Computed values

Q: What does PBE give for the tantalum niobium vanadium nitride TaNbVN₃ in P3m1, no. 156?
A: The density of states within about 0.4 eV of the Fermi energy is 0.149 states/eV per atom.

Q: What does WC give for Fe2PtPd in Cmcm?
A: The density of states within about 0.4 eV of the Fermi energy is 0.775 states/eV per atom, the spin polarization P close to the Fermi level is -50.05 % and the maximum site-projected spin moment is 2.989 μB.

Task: estimate the LDA result for the nickel hydride Ni₂H in R3̄m, no. 166 (NM calculation) (remark: doubtful).
Answer: density of states within about 0.4 eV of the Fermi energy 0.974 states/eV per atom

Q: What does LDA give for Co2Si in Pnma (spins ferromagnetic)?
A: The density of states within about 0.4 eV of the Fermi energy is 1.000 states/eV per atom, the spin polarization P close to the Fermi level is -14.31 % and the maximum site-projected spin moment is 0.470 μB.

Task: estimate the PBEsol result for ordered Pd₂Ge₀.₇₅Si₀.₂₅ in Pmm2, no. 25.
Answer: density of states within about 0.4 eV of the Fermi energy 0.453 states/eV per atom

Q: What does PBEsol give for the cerium ruthenium platinum boride Ce₂Ru₃Pt₃B₄ in P6/mmm, no. 191 (uniaxial strain ε = +1.5% along [0001]) (remark: doubtful)?
A: The density of states within about 0.4 eV of the Fermi energy is 1.024 states/eV per atom, the spin polarization P close to the Fermi level is 12.06 % and the maximum site-projected spin moment is 0.197 μB.

Q: What does PBEsol give for Ag₅CuSn₂ intermetallic in Pm, no. 6 (uniaxial strain ε = +1% along [010])?
A: The density of states within about 0.4 eV of the Fermi energy is 0.267 states/eV per atom, the E_strain is 0.560 meV atom⁻¹ and the uniaxial stress (tension positive) is 0.803 GPa.

Task: estimate the PBE+D3(BJ) result for NbMo₃S₇Se in P3m1, no. 156 (under an applied pressure of 4 GPa).
Answer: density of states within about 0.4 eV of the Fermi energy 0.195 states/eV per atom

Task: estimate the PBEsol result for the titanium niobium aluminum carbide Ti₂NbAlC₂ in P3m1, no. 156 (under an applied pressure of 3 GPa).
Answer: density of states within about 0.4 eV of the Fermi energy 0.329 states/eV per atom

Task: estimate the r2SCAN result for RuMo3Si8 in Cmmm.
Answer: density of states within about 0.4 eV of the Fermi energy 0.294 states/eV per atom

Q: What does PBE give for the lanthanum titanium aluminum oxide La₃TiAl₂O₉ in P4/mmm, no. 123 (uniaxial strain ε = -2% along [110])?
A: The density of states within about 0.4 eV of the Fermi energy is 0.191 states/eV per atom, the spin polarization P close to the Fermi level is 27.11 %, the maximum site-projected spin moment is 0.505 μB, the E_strain is 4.103 meV atom⁻¹ and the uniaxial stress (tension positive) is -5.618 GPa.

Task: estimate the PBE result for Au₉Ag₂CuIn₃ intermetallic in P3m1, no. 156 (under an applied pressure of 6 GPa).
Answer: density of states within about 0.4 eV of the Fermi energy 0.314 states/eV per atom

Task: estimate the r2SCAN+rVV10 result for In6PAs2Sb3 in Cm (+0.5% biaxial strain in the (100) plane).
Answer: density of states within about 0.4 eV of the Fermi energy 0.401 states/eV per atom

Q: What does PBE give for Pd3Rh3SbBi5 in Cm (+2.4% uniaxial strain along [010], other dimensions held)?
A: The density of states within about 0.4 eV of the Fermi energy is 0.602 states/eV per atom, the E_strain is 5.004 meV atom⁻¹ and the uniaxial stress (tension positive) is 3.087 GPa.

Q: What does vdW-DF2 give for Cu2SSe in P3m1 (+1.5% biaxial strain in the (0001) plane, other dimensions held)?
A: The density of states within about 0.4 eV of the Fermi energy is 0.319 states/eV per atom.

Task: estimate the WC result for the rubidium tantalum oxide RbTa₂O₅ in Cmmm, no. 65.
Answer: density of states within about 0.4 eV of the Fermi energy 0.178 states/eV per atom